formula; system; functional; remark; intensity-weighted average harmonic wavenumber [cm⁻¹]
amorphous SiO2 with 4.1 OH per nm²; band of the O-H stretch of OH bonded to Si (2 modes per cell) at the reacting site after the step O-H* + O-HfBr3* → (O)2HfBr2* + HBr (earlier: HfBr4 binds at O-H and loses Br as HBr), 1.5 nm² cell; PBEsol; "such values missed their lab check in r2SCAN+rVV10; one small patch, and a learned potential made the glass; the product may have lower forms"; 3722